Computed values

1. FeZn₅ (#65): PBEsol ρ_calc 8.117 g/cm3, average nearest-neighbour interatomic distance 2.615 Å, a-axis lattice constant 3.728 Å, b-axis lattice constant 11.25 Å, c lattice constant 3.732 Å, average nearest-neighbor distance at the 12-coordinate Zn site 2.646 Å
2. Mg₃Zn₂S₂Te₃ (#44): BEEF-vdW volume per atom 28.2 Å3/atom
3. CSe2 (Pbcn), at 2 GPa: HSE06+D3 calculated band gap Eg 2.33 eV
4. Cd₂Zn₃Se₃Te₂ (#160), under an applied pressure of 2 GPa: HSE06 calculated lowest direct band-gap energy E_dir 0.909 eV
5. Ba₂Cu₃O₅ (#71): AM05 (remark: doubtful: it includes the strain energy of another functional's geometry) formation energy -1.45 eV per atom
6. Sr₂Ge₃Se₈ (#12), under an applied pressure of 4 GPa: HSEsol calculated band gap Eg 0.35 eV
7. SnSi₂O₆ (#5), lattice parameters set to Si₂GeO₆ values: HSEsol calculated band gap Eg 5.12 eV
8. Ba₃As₂S₈ (#164): PBEsol single-crystal elastic constant C33 101.5 GPa, single-crystal elastic constant C44 14.91 GPa, optical transition energy (median) 5.622 eV, polycrystalline Poisson's ratio ν (Hill average) 0.295, polycrystalline P-wave velocity 3.859 km/s, transverse elastic wave velocity in the polycrystal 2.082 km/s